{"formula": "TiNiPt3", "sg": "C2/m", "xc": "r2SCAN meta-GGA", "mean Bader basin volume (Ti) [Å³]": 8.8, "mean Bader basin volume (Ni) [Å³]": 10.6, "mean Bader basin volume (Pt) [Å³]": 17.4}
{"formula": "Ag2TeO4", "sg": "#55", "xc": "r2SCAN meta-GGA", "mean Bader basin volume (Ag) [Å³]": 17.7, "mean Bader basin volume (Te) [Å³]": 9.4, "mean Bader basin volume (O) [Å³]": 12.4}
{"formula": "SrPdGa3", "sg": "#63", "xc": "r2SCAN meta-GGA", "mean Bader basin volume (Sr) [Å³]": 18.5, "mean Bader basin volume (Pd) [Å³]": 23.5, "mean Bader basin volume (Ga) [Å³]": 19.6}
{"formula": "Ag3NiBr8", "sg": "#12", "xc": "r²SCAN+U+rVV10", "mean Bader basin volume (Ag) [Å³]": 18.0, "mean Bader basin volume (Ni) [Å³]": 11.3, "mean Bader basin volume (Br) [Å³]": 31.4}
{"formula": "CoCmO3", "sg": "R-3c", "xc": "r²SCAN+U", "mean Bader basin volume (Co) [Å³]": 7.0, "mean Bader basin volume (Cm) [Å³]": 15.7, "mean Bader basin volume (O) [Å³]": 10.4}
{"formula": "Y5Sb4S", "sg": "I4/m", "xc": "r²SCAN+rVV10", "mean Bader basin volume (Y) [Å³]": 16.6, "mean Bader basin volume (Sb) [Å³]": 41.1, "mean Bader basin volume (S) [Å³]": 31.3}
{"formula": "Bi2ZnO4", "sg": "#135", "xc": "r2SCAN meta-GGA", "mean Bader basin volume (Bi) [Å³]": 24.3, "mean Bader basin volume (Zn) [Å³]": 8.9, "mean Bader basin volume (O) [Å³]": 13.9}
{"formula": "Na2BSO4F3", "sg": "P-1", "xc": "r2SCAN meta-GGA", "mean Bader basin volume (Na) [Å³]": 8.5, "mean Bader basin volume (B) [Å³]": 1.0, "mean Bader basin volume (S) [Å³]": 3.5, "mean Bader basin volume (O) [Å³]": 15.9, "mean Bader basin volume (F) [Å³]": 14.9}